DFT results

LDA gives tetragonal PbHg3S4 (I-42m) an orientationally averaged effective hole mass (harmonic average) of 1.150 m₀.
optB88-vdW predicts that monoclinic Rb2SnGeSbBi (Cm) (remark: doubtful: it includes the strain energy of another functional's geometry) has a formation energy per atom of -0.36 eV/atom.
r2SCAN gives trigonal Ag2GaInO4 (P-3m1) a formation energy per atom of -1.31 eV/atom.
r2SCAN predicts that orthorhombic Bi2TiO5 (Cmc21) has a formation energy per atom of -2.07 eV/atom.
SCAN predicts that cubic TiCoCuSn (F-43m) has a cell volume per atom of 14.0 Å³ per atom.
optB86b-vdW predicts that monoclinic Pb2Ge3 (C2/m) (remark: doubtful: it includes the strain energy of another functional's geometry) has a formation energy per atom of 0.23 eV/atom.
r2SCAN gives tetragonal scandium oxide bromide (P4/nmm) a calculated Eg (direct) of 4.107 eV.
PBEsol predicts that rhombohedral Sr3Cu2AgAs3 (R32) has a density of states within about 0.4 eV of the Fermi energy of 0.235 states/eV per atom, a GH of 37.73 GPa, a Young's modulus (Voigt–Reuss–Hill average) of 94.15 GPa, a largest normal-mode wavenumber at the simulation cell's Brillouin-zone center of 227.5 cm-1, an energy relative to the composition-weighted average of SrCuAs and SrAgAs in their P-6m2 forms of 0.646 meV/atom and a Poisson's ratio (Voigt–Reuss–Hill average) of 0.248.
r2SCAN predicts that rhombohedral MgLa2FeSe6 (R-3) has a total magnetic moment per atom of 0.41 μB per atom.
MS-B86bl predicts that orthorhombic Ge5Si2C (Cmm2) has a formation energy per atom of 0.26 eV/atom.
PBEsol gives tetragonal Sc3Pd2Au (P4/mmm) a bulk modulus B0 of 121 GPa.
r2SCAN predicts that orthorhombic FeRu3Ga12 (Amm2) ((001) plane strained biaxially by +2.4%) has a min. optical phonon freq. at Γ (imag. as negative) of 63.69 cm-1.
SevenNet-0 (machine-learned potential) predicts that Ni2PbO4 (Fd-3m) (remark: without LO-TO splitting) has a maximum zone-center phonon frequency (no LO-TO splitting) of 512 cm-1.
DD-r²SCANH predicts that rhombohedral LuBiO3 (R3c) has a calculated band gap of 4.91 eV.
mBEEF predicts that tetragonal PdPtSn4 (P4/mmm) has a density of states within about 0.2 eV of the Fermi energy of 0.326 states/eV per atom.
r²SCAN+rVV10 gives cubic barium aluminum niobate (Fm-3m) a cell volume per atom of 12.6 Å³ per atom.
r²SCAN+rVV10+SOC predicts that Ca2CuZn6 (P-3m1) (remark: doubtful) has a density of states within about 0.2 eV of the Fermi energy of 0.384 states/eV per atom.
HISS+SOC predicts that tetragonal BeZnGe2N4 (I-4) (at p = 1.5 GPa) has a calculated band gap of 4.76 eV.
HSE06 predicts that Ba2CuO3 (Immm) has a cell volume per atom of 17.0 Å³ per atom.
PBEsol predicts that tetragonal LaCu2P2 (I4/mmm) has a formation energy per atom of -0.80 eV/atom.
PET-OMat-S (machine-learned potential) gives monoclinic TiRhZn (C2/c) a formation energy per atom of -0.55 eV/atom.
BEEF-vdW gives wurtzite cadmium(II) selenide (P63mc) ((10-10) plane strained biaxially by +0.5%) an energy difference ΔE with respect to the unstrained lattice of 0.165 meV/atom and a direction-averaged in-plane stress σip (positive for tension) of 0.297 GPa.
PET-OMAD-S (machine-learned potential) gives rhombohedral BaAgZn2 (R-3m) a formation energy per atom of -0.18 eV/atom.
AM05 gives tetragonal Nb2Ag (I4/mmm) a density of states within about 0.2 eV of the Fermi energy of 0.714 states/eV per atom.